First-principles data

bare Ta(110) surface, O atom (bonded to 3 Ta of the surface; one of 3 alike) of reacted RuO4 (split into ORu (on Ta) and 3 × O (on Ta)), θ = 0.81 nm⁻²; r2SCAN+rVV10 (remark: other products may be lower); length of the shortest bond from oxygen to surface tantalum 2.01 Å; max. O-Ta bond length (adsorbate-substrate) 2.13 Å; height h above the top non-H atom of the adsorbate-free slab 1.2 Å
non-crystalline Ta$_2$O$_5$ carrying 4.7 OH per nm² of surface, surface O atom (bonded to 2 Ta, and to Ta of the adsorbate; 1.8 Å below the adsorbate-free surface's top heavy atom) beside the adsorbed product of the step O-H* + Ta(NMe2)5 → O-Ta(NMe2)4* + HNMe2, θ = 0.79 nm⁻²; r2SCAN+rVV10 (remark: one small patch, and a learned potential made the glass; the surface is metastable, as it has a lower form; the product may have lower forms); minimum bond distance r$_{min}$(O–Ta) 2.02 Å; longest O–Ta bond 2.15 Å; substrate–adsorbate bond distance d(O–Ta) 2.06 Å